Calculated properties

an Gd_Hf–V_O pair at the 180° domain wall lying in the (100) plane of the polar o-phase (Pca2₁) of HfO2 (with the tetragonal pattern reversed and the polar layers in register, charge +1, defect at (0, 0, 0) and (0.25, -0.25, 0.25) of the non-polar parent's cell, 3-fold O site, one defect per 51 Å² of wall) was studied in LDA on r²SCAN+rVV10 geometries (remark: not checked against measurements; uncorrected for its images' field, which can attract the wall), where its defect energy offset between the two domains, magnitude equals 0.015 eV.